Simulation summary

formula  case  theory  remark  O 1s binding energy (referenced to the vacuum level of the adsorbate-free surface, calibrated to one measured line) [eV]  ΔBE(O 1s) vs. the substrate peak [eV]
(101) surface of α-cristobalite SiO₂ with a single-silanol density of 4.9 nm⁻²  O atom (in C8H8O2Ru; bonded to C; accepting an H bond from O; one of 2 alike) of the adsorbed product of the step Ru(chd)(CO)3 → Ru(chd)(CO)2* + CO (chd = 1,3-cyclohexadiene), θ = 0.61 nm⁻²  PBEsol ΔSCF on r²SCAN+rVV10 geometries  its lab check passed, but had no case like this; the product may have lower forms  538.25  0.31
non-crystalline Al₂O₃ carrying 7.2 OH per nm² of surface  surface O atom (bonded to 3 Al, and to In of the adsorbate; 1.7 Å below the adsorbate-free surface's top heavy atom) beside reacted InMe3 (split into C2H6In (on O) and CH3 (on Al)), θ = 0.90 nm⁻²  PBEsol ΔSCF on r²SCAN+rVV10 geometries  its lab check passed, but had no case like this; one small patch, and a learned potential made the glass; the surface is metastable, as it has a lower form; other products may be lower  536.08  0.03
hydroxylated monoclinic HfO₂(1̄11) surface (2.3 terminal OH/nm², 2.3 bridging OH/nm²)  surface O atom (bonded to H and Hf, and to Hf of the adsorbate; 0.1 Å above the adsorbate-free surface's top heavy atom) beside the adsorbed product of the step O-H* + HfCl4 → O-HfCl3* + HCl, θ = 0.76 nm⁻²  HSE06 ΔSCF on r²SCAN+rVV10 geometries  its lab check passed, but had no case like this; the product may have lower forms  537.25  2.06